crystal	case	theory	result
tungsten growth via WCl5(gas) + 5/6 (CH3)3CNH2(gas) → W(solid) + 5/6 CH3CCH(gas) + 5/6 HCN(gas) + 5 HCl(gas)	-	CCSD(T) with measured sublimation enthalpies	change in enthalpy on reaction, ΔH, at 298 K 3.69 eV
gaseous Al(iPr)3	name: triisopropylaluminium	G0W0@ωB97X-D3(BJ)//ωB97X-D3(BJ)	IE of occupied level 1, numbered from the top with degenerate levels merged 8.8 eV